Calculated properties

Crystal, Space group, Method, Main component V_zz of the EFG tensor at Tl [×10²¹ V/m²], EFG asymmetry parameter η at the Tl site
Cu3TlSe2, C2/m, r2SCAN, -1.62, 0.75